{"compound": "tetragonal barium gallium oxide Ba3GaO5", "space_group": "I4/mcm", "method": "HSE06", "smallest principal electron effective mass [m_e]": 1.3, "largest eigenvalue of the electron effective-mass tensor [m_e]": 5.2, "electron effective mass mn* (density of states) [m_e]": 1.4, "effective density of states in the conduction band at 300 K [cm^-3]": 4e+19, "mh [m_e]": 2.8, "smallest eigenvalue of the hole effective mass tensor [m_e]": 2.1}